ZrSi2GeO8 (space group P-1) by PBEsol -> transverse speed of sound in a polycrystal 5.184 km/s, elastic Debye temperature 814.7 K
orthorhombic CaMg4O5 (space group #71) by LDA -> transverse speed of sound in a polycrystal 5.654 km/s, elastic Debye temperature 865.7 K